Formula, Space group, Case, Method, Remark, Result
Pd2AuZn, Fm-3m, "(110) surface, 6.6 Å film", WC, -, D(E) averaged from about 0.2 eV below to about 0.2 eV above EF 0.289 states/eV per atom
HfNbAg, P4/nmm, -, r2SCAN+SOC, -, D(E) averaged from about 0.2 eV below to about 0.2 eV above EF 0.767 states/eV per atom
Ag4Zn2Ga5(110), C2/m, film thickness 8.7 Å, PBEsol, -, D(E) averaged from about 0.2 eV below to about 0.2 eV above EF 0.304 states/eV per atom
SmCuO2(11-20), R-3m, film thickness 3.6 Å, PBEsol, doubtful, D(E) averaged from about 0.2 eV below to about 0.2 eV above EF 2.063 states/eV per atom
MnPd10, C2/m, "(100) surface, 13.4 Å film", PBEsol, -, D(E) averaged from about 0.2 eV below to about 0.2 eV above EF 1.589 states/eV per atom; spin polarization near the Fermi level 7.08 %; largest local magnetic moment (spin contribution) 3.854 Bohr magnetons
Pt2Cu3(110), P42/m, film thickness 8.2 Å, PBEsol, -, D(E) averaged from about 0.2 eV below to about 0.2 eV above EF 0.632 states/eV per atom
Ti3TaRu4(110), P4/mmm, film thickness 6.5 Å, PBEsol, -, D(E) averaged from about 0.2 eV below to about 0.2 eV above EF 0.784 states/eV per atom
TiNb2Ru3, P-3m1, "(11-20) surface, 4.4 Å film", r2SCAN, -, D(E) averaged from about 0.2 eV below to about 0.2 eV above EF 0.786 states/eV per atom
UVC2(100), Pnma, film thickness 5.5 Å, PBEsol, -, D(E) averaged from about 0.2 eV below to about 0.2 eV above EF 1.235 states/eV per atom; spin polarization near the Fermi level 19.37 %
B19 TiAu(100), Pmma, film thickness 13.8 Å, HSE12s, "doubtful: the cells may be in different spin or electronic states, so their differences needn't come from the stated change", D(E) averaged from about 0.2 eV below to about 0.2 eV above EF 0.536 states/eV per atom; spin polarization near the Fermi level 4.78 %; largest local magnetic moment (spin contribution) 1.636 Bohr magnetons
Nb4B2SnGe(11-20), P-6m2, film thickness 6.5 Å, r2SCAN+SOC, -, D(E) averaged from about 0.2 eV below to about 0.2 eV above EF 0.551 states/eV per atom
Nb2W8Mo, C2/m, "(001) surface, 20.5 Å film", HSE06, -, D(E) averaged from about 0.2 eV below to about 0.2 eV above EF 0.461 states/eV per atom
Ti5Pd3(110), P4/mmm, film thickness 8.2 Å, N12, -, D(E) averaged from about 0.2 eV below to about 0.2 eV above EF 1.394 states/eV per atom
Zr2PdH2(100), I4/mmm, film thickness 4.7 Å, HSE12s+SOC, -, D(E) averaged from about 0.2 eV below to about 0.2 eV above EF 0.514 states/eV per atom
LaNi4In6, I-42m, "(001) surface, 14.2 Å film", r2SCAN, -, D(E) averaged from about 0.2 eV below to about 0.2 eV above EF 0.692 states/eV per atom
NiZrGeAs(100), P4/nmm, film thickness 5.6 Å, GAM, -, D(E) averaged from about 0.2 eV below to about 0.2 eV above EF 0.957 states/eV per atom